Calculated properties

r²SCAN+rVV10 predicts that LaTeI (Pmmn) has a La 5d orbital occupancy per atom of 1.8, a La 4f orbital occupancy per atom of 0.2, a centroid of the occupied La 4f PDOS (E_VBM = 0) of -0.79 eV, a Te 5s orbital occupancy per atom of 1.7, a centroid of the occupied Te 5s PDOS (E_VBM = 0) of -9.55 eV and a Te 5p orbital occupancy per atom of 4.6.
DFT-r2SCAN gives La₅Co₂Cu (I4/mcm, tetragonal) a Cu 3d orbital occupancy per atom of 9.7 and a normalized first moment of the occupied Cu 3d projected density of states about EF of -2.89 eV.
DFT-r2SCAN predicts that α-EuB₃O₆ has a Eu 5d orbital occupancy per atom of 1.1, a centroid of the occupied Eu 5d PDOS (E_VBM = 0) of -3.49 eV, a Eu 4f orbital occupancy per atom of 6.2, a centroid of the occupied Eu 4f PDOS (E_VBM = 0) of -1.40 eV, a B 2p orbital occupancy per atom of 1.1 and a centroid of the occupied B 2p PDOS (E_VBM = 0) of -5.76 eV.
DFT-r2SCAN gives SmSnF7 (P21/c) a Sm 5d orbital occupancy per atom of 0.9, a centroid of the occupied Sm 5d PDOS (E_VBM = 0) of -2.19 eV, a Sn 5s orbital occupancy per atom of 0.5, a centroid of the occupied Sn 5s PDOS (E_VBM = 0) of -5.59 eV, a Sn 5p orbital occupancy per atom of 0.6 and a centroid of the occupied Sn 5p PDOS (E_VBM = 0) of -3.26 eV.
DFT-r2SCAN gives LaAuAs₂ (P4/nmm, tetragonal) a La 5d orbital occupancy per atom of 2.1, a La 4f orbital occupancy per atom of 0.2, a normalized first moment of the occupied La 4f projected density of states about EF of -1.52 eV, an Au 5d orbital occupancy per atom of 9.7, a normalized first moment of the occupied Au 5d projected density of states about EF of -4.36 eV and an As 4s orbital occupancy per atom of 1.7.
DFT-r2SCAN predicts that PtGeTe (Pmn2₁, orthorhombic) has a Pt 5d orbital occupancy per atom of 8.8, a normalized first moment of the occupied Pt 5d projected density of states about EF of -4.19 eV, a Ge 4s orbital occupancy per atom of 1.6, a normalized first moment of the occupied Ge 4s projected density of states about EF of -8.65 eV, a Ge 4p orbital occupancy per atom of 2.6 and a normalized first moment of the occupied Ge 4p projected density of states about EF of -3.65 eV.
r²SCAN+U+rVV10 predicts that C2H6FeO6 (P21/c) has a Fe 3d orbital occupancy per atom of 6.2, a centroid of the occupied Fe 3d PDOS (E_VBM = 0) of -3.14 eV, a H 1s orbital occupancy per atom of 0.5, a centroid of the occupied H 1s PDOS (E_VBM = 0) of -8.02 eV, a C 2p orbital occupancy per atom of 2.0 and a centroid of the occupied C 2p PDOS (E_VBM = 0) of -7.76 eV.
DFT-r2SCAN predicts that YNiRu₂Ga₄ (R3̄m, rhombohedral) has an Y 4d orbital occupancy per atom of 2.1, a normalized first moment of the occupied Y 4d projected density of states about EF of -2.13 eV, a Ni 3d orbital occupancy per atom of 8.9, a normalized first moment of the occupied Ni 3d projected density of states about EF of -2.15 eV, a Ru 4d orbital occupancy per atom of 7.5 and a normalized first moment of the occupied Ru 4d projected density of states about EF of -2.20 eV.
DFT-r2SCAN predicts that WMnRu₂ (Fm3̄m, cubic) has a W 5d orbital occupancy per atom of 4.7, a normalized first moment of the occupied W 5d projected density of states about EF of -3.67 eV, a Mn 3d orbital occupancy per atom of 5.5, a normalized first moment of the occupied Mn 3d projected density of states about EF of -2.90 eV, a Ru 4d orbital occupancy per atom of 7.4 and a normalized first moment of the occupied Ru 4d projected density of states about EF of -3.14 eV.
DFT-r2SCAN predicts that Ca₂Ag₃GaAl₄ (P4̄m2, tetragonal) has an Ag 4d orbital occupancy per atom of 9.7, a normalized first moment of the occupied Ag 4d projected density of states about EF of -5.66 eV, a Ga 4s orbital occupancy per atom of 1.1, a normalized first moment of the occupied Ga 4s projected density of states about EF of -6.74 eV, a Ga 4p orbital occupancy per atom of 2.6 and a normalized first moment of the occupied Ga 4p projected density of states about EF of -3.19 eV.
r²SCAN+rVV10 gives Y₆AlBi₂ (P6̄2m, hexagonal) an Y 4d orbital occupancy per atom of 2.1, a normalized first moment of the occupied Y 4d projected density of states about EF of -1.82 eV, an Al 3p orbital occupancy per atom of 2.6, a normalized first moment of the occupied Al 3p projected density of states about EF of -1.69 eV, a Bi 6s orbital occupancy per atom of 1.6 and a normalized first moment of the occupied Bi 6s projected density of states about EF of -11.63 eV.
r²SCAN+rVV10 predicts that Ba₂PdPtBi₄ (Amm2, orthorhombic) has a Bi 6s orbital occupancy per atom of 1.8, a normalized first moment of the occupied Bi 6s projected density of states about EF of -11.16 eV, a Bi 6p orbital occupancy per atom of 3.7 and a normalized first moment of the occupied Bi 6p projected density of states about EF of -2.84 eV.
DFT-r2SCAN gives CaZn₆Ga₂ (P4/mmm, tetragonal) a Zn 3d orbital occupancy per atom of 10, a normalized first moment of the occupied Zn 3d projected density of states about EF of -7.88 eV, a Ga 4s orbital occupancy per atom of 1.4, a normalized first moment of the occupied Ga 4s projected density of states about EF of -6.91 eV, a Ga 4p orbital occupancy per atom of 3.3 and a normalized first moment of the occupied Ga 4p projected density of states about EF of -3.08 eV.
DFT-r2SCAN gives Eu₂FeH₆ (Fm3̄m, cubic) a H 1s orbital occupancy per atom of 1.1 and a centroid of the occupied H 1s PDOS (E_VBM = 0) of -5.13 eV.
DFT-r2SCAN gives MgNi₄Si₂ (I4/mcm, tetragonal) a Ni 3d orbital occupancy per atom of 8.9, a normalized first moment of the occupied Ni 3d projected density of states about EF of -2.19 eV, a Si 3p orbital occupancy per atom of 3.2 and a normalized first moment of the occupied Si 3p projected density of states about EF of -4.32 eV.
DFT-r2SCAN gives GeSe (R3m, rhombohedral) a Ge 4s orbital occupancy per atom of 1.9, a centroid of the occupied Ge 4s PDOS (E_VBM = 0) of -7.27 eV, a Ge 4p orbital occupancy per atom of 2.0, a Se 4p orbital occupancy per atom of 4.3 and a centroid of the occupied Se 4p PDOS (E_VBM = 0) of -3.59 eV.